DFT results

At the DFT (r2SCAN) level, Hf6NiBi2 in P-62m shows a K_0 of 121 GPa.
At the G0W0 with spin-orbit coupling level, trigonal Nb3TeBr3Cl4 in No. 156 shows a computed band gap E_g of 1.66 eV.
At the DFT (r2SCAN) level, interstitial Cl in Sc5Zr3N8 in R-3m (remark: with one N atom pushed out of its site) shows a ΔV_rel(Cl_i) of 24.5 Å³.
At the DFT (r2SCAN) level, the (100) surface plane of orthorhombic YCoNi in No. 74 (slab: large) shows a CO adsorption energy using the regularized-restored SCAN (r²SCAN) functional of -3.333 eV.
At the RPBE level, the (010) surface of LaIrIn2 in Cmcm shows a DFT-RPBE adsorption energy E_ads of O of -1.426 eV.
According to hybrid DFT (HSE06), monoclinic TbCl2F in No. 15 (remark: 4f levels left out) has a computed smallest direct gap of 6.28 eV.
According to hybrid DFT (HSE06), tetragonal BaAgTeF in No. 129 has a computed band gap E_g of 2.52 eV.
At the QSGW with the vertex level, scheelite-type SrMoO4 in I41/a shows a vertex-corrected QSGW band gap of 6.85 eV and a lowest direct QP bandgap (QSGW incl. vertex correction) of 6.85 eV.